Simulation summary

Task: estimate the r²SCAN result for orthorhombic HfV$_2$B$_4$ (space group Immm).
Answer: plasma frequency 3.21 eV, rms Fermi velocity 4.55 ×10⁵ m/s, resistivity times mean free path 23.4 ×10⁻¹⁶ Ω m², lowest plasma frequency 2.98 eV, highest plasma frequency 3.49 eV and resistivity times mean free path along best axis 19.3 ×10⁻¹⁶ Ω m²

Q: What does r²SCAN give for orthorhombic Fe$_3$Ni$_4$ (space group Immm)?
A: The interband ε2 (3 eV) is 16 and the interband ε2 (5 eV) is 5.0.

Task: estimate the r2SCAN+rVV10 result for PaOBrCl (space group R3m).
Answer: energy of formation -2.71 eV per atom

Task: estimate the r²SCAN result for orthorhombic Sc$_4$CoPt$_3$ (space group Pmmm).
Answer: plasma frequency 4.00 eV, rms Fermi velocity 5.81 ×10⁵ m/s, resistivity times mean free path 19.2 ×10⁻¹⁶ Ω m², lowest plasma frequency 1.77 eV, highest plasma frequency 6.01 eV and resistivity times mean free path along best axis 9.26 ×10⁻¹⁶ Ω m²

Task: estimate the r²SCAN result for orthorhombic YMnAl (space group Imma).
Answer: width of hyperbolic range 0.00 eV and mean interband ε2 from 800 to 2500 nm 32

Task: estimate the r²SCAN result for triclinic Cs$_2$Li$_2$B$_2$P$_4$O$_{15}$ (space group P-1).
Answer: energy above hull 0.0 meV/atom, cohesive energy 5.45 eV/atom and density 3.21 g/cm³
Experiment gives Cs2Li2B2P4O15 (triclinic) a density of 3.223 g/cm³ (single crystal, X-ray density).

Q: What does r²SCAN give for PtGa2Al8 (space group C2/m)?
A: The states at Fermi level with spin-orbit coupling is 0.28 per eV per atom.

Task: estimate the r2SCAN+U+rVV10 result for orthorhombic FeOF (space group Pmmn).
Answer: energy above hull 63 meV/atom and density 4.58 g/cm³
When FeOF (rutile, P42/mnm) is measured, the density is 4.53 g/cm³ (directly observed density).

Task: estimate the r2SCAN+rVV10 result for orthorhombic RbBa$_2$NpS$_5$ (space group Immm).
Answer: mean Bader basin volume (Rb) 31.4 Å³, mean Bader basin volume (Ba) 28.4 Å³, mean Bader basin volume (Np) 17.6 Å³ and mean Bader basin volume (S) 35.1 Å³

Task: estimate the r2SCAN+rVV10 result for monoclinic CsRb$_2$Ge$_2$Br$_7$ (space group C2/m).
Answer: mean Bader basin volume (Cs) 39.1 Å³, mean Bader basin volume (Rb) 30.5 Å³, mean Bader basin volume (Ge) 16.9 Å³ and mean Bader basin volume (Br) 39.4 Å³

Task: estimate the r²SCAN result for hexagonal CaRh$_3$SnGe (space group P-6m2).
Answer: colour CIELAB (L*) 82, colour CIELAB (a*) 2, colour CIELAB (b*) 13 and colour CIELAB (C*) 13

Q: What does r²SCAN give for trigonal LaPdPt$_2$Si$_2$ (space group P-3m1)?
A: The colour CIELAB (L*) is 75, the colour CIELAB (a*) is 7, the colour CIELAB (b*) is 10 and the colour CIELAB (C*) is 12.

Task: estimate the r²SCAN result for orthorhombic Ba$_3$AuIn (space group Fmmm).
Answer: volume 38.3 Å³ per atom

Q: What does r2SCAN shifted to the HSE06 gap give for Ac2CuUS6 (space group C2/m)?
A: The refractive index at long wavelengths is 2.86, the electronic permittivity is 8.16, the refractive index at 589 nm is 2.47, the birefringence at long wavelengths is 0.218, the birefringence at 589 nm is 1.423 and the onset of direct absorption at 1 per μm is 1.84 eV.

Q: What does r²SCAN give for rhombohedral AgIn$_2$Al (space group R3m)?
A: The states at the Fermi level per eV per atom of its element (Ag 4d) is 0.050, the states at the Fermi level per eV per atom of its element (In 5s) is 0.11, the states at the Fermi level per eV per atom of its element (In 5p) is 0.26 and the states at the Fermi level per eV per atom of its element (Al 3p) is 0.25.

Q: What does r²SCAN give for tetragonal CrRh$_5$Cu$_2$ (space group I4/mmm)?
A: The nearest neighbours (Rh–Cu) is 2.62 Å, the nearest neighbours (Cr–Rh) is 2.64 Å and the nearest neighbours (Rh–Rh) is 2.64 Å.